{"formula": "Mo₁₁W", "sg": "Immm, #71", "case": "point defect V(Mo)⁰ (site 3 of 5), Mo-rich limit, 24-atom supercell", "xc": "optB88-vdW", "remark": "doubtful: it includes the strain energy of another functional's geometry", "formation energy [eV]": 2.78}